{"compound": "hexagonal GaAuSc", "space_group": "#187", "method": "r²SCAN", "lattice parameter along the a axis [Å]": 4.391, "lattice parameter c [Å]": 6.585}
{"compound": "Co2ZnSi", "space_group": "Fm-3m", "method": "r²SCAN", "lattice parameter along the a axis [Å]": 5.560, "ρ [g/cc]": 8.168, "mean nearest-neighbour (NN) spacing [Å]": 2.407, "shortest interatomic distance [Å]": 2.407}